Compound; Space group; System; Functional; Remark; Result
CuCd2GaS4; I-42m; -; r2SCAN; -; average volume per atom 22 Å^3/atom
Hf₅P₄; I4/m; -; PET-OMAD-S (machine-learned potential); -; "elastic constant C44 34.71 GPa; Poisson's ratio νH in the Hill approximation 0.346; longitudinal sound velocity vl (polycrystalline) 4.258 km s⁻¹; speed of sound (shear waves, polycrystal) 2.067 km s⁻¹; Debye temperature from elastic constants 252.9 K"
CsBiH; C2/m; -; r²SCAN50; -; calculated band gap Eg 2.4 eV
TiMoN₂; R3̄m; -; PBEsol; -; E_form -1.2 eV/atom
Ba4Sn3Ge9; Cm; +1.6% uniaxial strain along [001]; HSE06; -; "average DOS within approximately ±0.4 eV of the Fermi level 0.349 states/eV per atom; ΔE vs. the undeformed cell 1.442 meV atom⁻¹; axial stress under uniaxial loading (tensile positive) 1.022 GPa"
Zn₆N; P3̄1m; in the Cr₆N lattice; LDA; -; calculated band gap Eg 0.0 eV
LuInS₃; Cmc2₁; -; PET-OMAD-S+D3(BJ) (machine-learned potential); -; E_form -1.3 eV/atom
BaSrCu₃O₅; C2/m; C2/m ordering, 100% unlike pairs; PBEsol; -; "average DOS within approximately ±0.4 eV of the Fermi level 0.279 states/eV per atom; E − E(Amm2 ordering) 1.013 meV atom⁻¹"
Ca₄BiS₂Cl; I4/mmm; -; HSE06; -; E_form -1.8 eV/atom
InAl₃S₄; P6₃mc; (0001) in-plane biaxial strain of +2%; PBEsol+D3(BJ); -; calculated minimum direct energy gap 1.782 eV
Y₂N₃; P3̄m1; -; LDA; without LO-TO splitting; maximum zone-center phonon frequency (no LO-TO splitting) 455 cm^-1
C₁₂H₈N₂O₄; P1̄; -; rVV10; -; electron effective mass 0.93 m_0